Calculated properties

GaMe3 adsorbed on GaAs(110), with one OH on each top Ga and one H on each top As, coverage 0.74 per nm², reacted: split into GaC2H7O (with OH from the surface, unbound) and CH3 (on Ga), 1 Ga-C bond opened / RPBE-D3//r²SCAN+rVV10 (remark: not checked against measurements; the surface is metastable, as it has a lower form; other products may be lower) / reaction energy for chemisorption from the gas, with reaction at the surface (negative = exothermic): -1.37 eV
N₂H₄ on GaN(0001) with 75% of top Ga sites capped by OH and 25% by H₂O, coverage 0.95 per nm², reacted: N2H5 (with H from the surface, unbound) / RPBE-D3//r²SCAN+rVV10 (remark: not checked against measurements; the slab has an unscreened polarization field; the surface is metastable, as it has a lower form; other products may be lower) / reaction energy for chemisorption from the gas, with reaction at the surface (negative = exothermic): -0.97 eV
EtSH adsorbed on bare amorphous Al2O3, coverage 0.90 per nm², reacted: split into C2H5S (on Al) and H (on O), 1 S-H bond opened / r²SCAN+rVV10 (remark: not checked against measurements; one small patch, and a learned potential made the glass; other products may be lower) / reaction energy for chemisorption from the gas, with reaction at the surface (negative = exothermic): -1.80 eV
SiH2(NEt2)2 adsorbed on bare β-Si3N4(0001), coverage 0.67 per nm², reacted: split into SiC8H21N2 (on N and Si) and H (on Si), 1 Si-H bond opened / r²SCAN+rVV10 (remark: not checked against measurements; the surface is metastable, as it has a lower form; other products may be lower) / reaction energy for chemisorption from the gas, with reaction at the surface (negative = exothermic): -5.37 eV
Cl2 adsorbed on bare bixbyite In2O3(111), coverage 0.56 per nm², reacted: split into Cl (on O) and Cl (on In), 1 Cl-Cl bond opened / RPBE-D3//r²SCAN+rVV10 (remark: not checked against measurements; other products may be lower) / reaction energy for chemisorption from the gas, with reaction at the surface (negative = exothermic): -1.60 eV
WF₆ on clean monoclinic ZrO₂(001), coverage 0.93 per nm², reacted: split into WOF4 (with O from the surface, on O and Zr) and 2 × F (on Zr), 2 W-F bonds opened / RPBE-D3//r²SCAN+rVV10 (remark: not checked against measurements; the surface is metastable, as it has a lower form; other products may be lower) / reaction energy for chemisorption from the gas, with reaction at the surface (negative = exothermic): -4.21 eV
XeF₂ on hydroxylated wurtzite ZnO(0001) (5.6 bridging OH/nm²), coverage 0.92 per nm², reacted: split into Xe (unbound) and 2 × F (on Zn), 2 Xe-F bonds opened / r²SCAN+rVV10 (remark: not checked against measurements; the slab has an unscreened polarization field; other products may be lower) / reaction energy for chemisorption from the gas, with reaction at the surface (negative = exothermic): -3.04 eV
HBr on AlN(10-10) with every top Al capped by one OH and every top N capped by one H, coverage 1.08 per nm², reacted: split into Br (unbound) and H (on O), 1 Br-H bond opened / ωB97M-V//r²SCAN+rVV10 (remark: not checked against measurements; the surface is metastable, as it has a lower form; other products may be lower) / reaction energy for chemisorption from the gas, with reaction at the surface (negative = exothermic): -0.80 eV
ClF3 adsorbed on bare monoclinic HfO2(001), coverage 0.95 per nm², reacted: split into FCl (on O) and 2 × F (on Hf), 2 Cl-F bonds opened / RPBE-D3//r²SCAN+rVV10 (remark: not checked against measurements; the surface is metastable, as it has a lower form) / reaction energy for chemisorption from the gas, with reaction at the surface (negative = exothermic): -4.38 eV
trimethylindium adsorbed on clean InAs(110), coverage 0.64 per nm², reacted: split into InC2H6 (on As) and CH3 (on In), 1 In-C bond opened / ωB97M-V//r²SCAN+rVV10 (remark: the same calculation in r2SCAN+rVV10 missed its lab check; other products may be lower) / reaction energy for chemisorption from the gas, with reaction at the surface (negative = exothermic): -1.59 eV
ZrCl4 adsorbed on bare WC(0001), ending in W, coverage 1.14 per nm², reacted: split into ZrCl2 (on W) and 2 × Cl (on W), 2 Zr-Cl bonds opened / r²SCAN+rVV10 (remark: this method missed its lab check; other products may be lower) / reaction energy for chemisorption from the gas, with reaction at the surface (negative = exothermic): -3.49 eV
SiMe3(NMe2) adsorbed on α-cristobalite SiO2(101) with 4.9 OCH3 per nm², coverage 0.61 per nm², reacted: split into SiC3H9 (on O) and C3H9N (with CH3 from the surface, unbound), 1 Si-N bond opened / rev-vdW-DF2//r²SCAN+rVV10 (remark: not checked against measurements; other products may be lower) / reaction energy for chemisorption from the gas, with reaction at the surface (negative = exothermic): -1.58 eV
CF2 adsorbed on fluorinated anatase TiO2(001), with 4.7 terminal F per nm², coverage 0.78 per nm², reacted: split into CF (on O and Ti) and F (on Ti), 1 C-F bond opened / ωB97M-V//r²SCAN+rVV10 (remark: not checked against measurements; the real surface's reconstruction is left out; other products may be lower) / reaction energy for chemisorption from the gas, with reaction at the surface (negative = exothermic): -2.02 eV
TMGa precursor adsorbed on a bare (110)-oriented GaP substrate, coverage 0.80 per nm², reacted: split into GaC2H6 (on P) and CH3 (on Ga), 1 Ga-C bond opened / rev-vdW-DF2//r²SCAN+rVV10 (remark: the same calculation in r2SCAN+rVV10 missed its lab check; other products may be lower) / reaction energy for chemisorption from the gas, with reaction at the surface (negative = exothermic): -1.37 eV
ClF₃/In₀.₅Ga₀.₅As(110) adsorption system with a bare substrate, coverage 0.69 per nm², reacted: split into Cl (on As and In), F (on Ga), F (on In) and F (on Ga and In), 3 Cl-F bonds opened / ωB97M-V//r²SCAN+rVV10 (remark: the same calculation in r2SCAN+rVV10 missed its lab check; the alloy is an ordered stand-in; other products may be lower) / reaction energy for chemisorption from the gas, with reaction at the surface (negative = exothermic): -9.46 eV
OH adsorbed on H-terminated diamond(111) (one H per surface C), coverage 1.14 per nm², reacted: OH2 (with H from the surface, unbound) / RPBE-D3//r²SCAN+rVV10 (remark: not checked against measurements) / reaction energy for chemisorption from the gas, with reaction at the surface (negative = exothermic): -1.18 eV
ZrCp(NMe2)3 adsorbed on Si(100)-(2×1), with one F on each dimer atom, coverage 0.85 per nm², reacted: split into ZrC9H17N2F (with F from the surface, on F) and C2H6N (on Si), 1 Zr-N bond opened / HSE06-D3//r²SCAN+rVV10 (remark: not checked against measurements; other products may be lower) / reaction energy for chemisorption from the gas, with reaction at the surface (negative = exothermic): -1.81 eV
N₂O adsorbed on W(110)-(2×1)-O with 0.5 ML O in threefold hollows, coverage 0.88 per nm², reacted: split into N2 (on W) and O (on W), 1 N-O bond opened / rev-vdW-DF2 (remark: not checked against measurements; other products may be lower) / reaction energy for chemisorption from the gas, with reaction at the surface (negative = exothermic): -4.50 eV
WCl5 adsorbed on bare β-Ga2O3(010), coverage 0.73 per nm², reacted: split into WCl4 (on Ga and O) and Cl (on Ga), 1 W-Cl bond opened / ωB97M-V//r²SCAN+rVV10 (remark: not checked against measurements; the surface is metastable, as it has a lower form; other products may be lower) / reaction energy for chemisorption from the gas, with reaction at the surface (negative = exothermic): -5.26 eV
EtOH adsorbed on hydroxylated tetragonal SrTiO3(001), SrO-ended, with 3.3 OH that bridge two Sr and 3.3 lattice OH per nm², coverage 0.83 per nm², reacted: split into C2H5O (on Sr) and H (on O), 1 O-H bond opened / RPBE-D3//r²SCAN+rVV10 (remark: not checked against measurements; the real surface's reconstruction is left out; the surface is metastable, as it has a lower form; other products may be lower) / reaction energy for chemisorption from the gas, with reaction at the surface (negative = exothermic): -1.09 eV
XeF₂ on the pristine bixbyite Y₂O₃ (111) surface, coverage 0.52 per nm², reacted: split into Xe (on Y) and 2 × F (on Y), 2 Xe-F bonds opened / RPBE-D3//r²SCAN+rVV10 (remark: not checked against measurements; other products may be lower) / reaction energy for chemisorption from the gas, with reaction at the surface (negative = exothermic): -3.94 eV
NH₂ on (2×2)-reconstructed InP(100) with one H per surface P dimer, coverage 0.72 per nm², reacted: NH3 (with H from the surface, unbound) / r²SCAN+rVV10 (remark: not checked against measurements; other products may be lower) / reaction energy for chemisorption from the gas, with reaction at the surface (negative = exothermic): -2.03 eV
CF₂/4H-SiC(11-20) (bare), coverage 0.93 per nm², reacted: split into CF (on C and Si) and F (on Si), 1 C-F bond opened / rev-vdW-DF2//r²SCAN+rVV10 (remark: the same calculation in r2SCAN+rVV10 missed its lab check; other products may be lower) / reaction energy for chemisorption from the gas, with reaction at the surface (negative = exothermic): -4.41 eV
Sn(NMe2)4 adsorbed on hydroxylated rutile SnO2(110), with 4.7 terminal OH and 4.7 bridging OH per nm², coverage 0.78 per nm², reacted: SnC8H25N4 (with H from the surface, on O) / r²SCAN+rVV10 (remark: not checked against measurements; depends on the slab's thickness; other products may be lower) / reaction energy for chemisorption from the gas, with reaction at the surface (negative = exothermic): -1.89 eV
SiF₄(ads) on clean Ti(0001), coverage 0.84 per nm², reacted: split into SiF3 (on Ti) and F (on Ti), 1 Si-F bond opened / vdW-DF2 (remark: the same calculation in r2SCAN+rVV10 missed its lab check; other products may be lower) / reaction energy for chemisorption from the gas, with reaction at the surface (negative = exothermic): -2.85 eV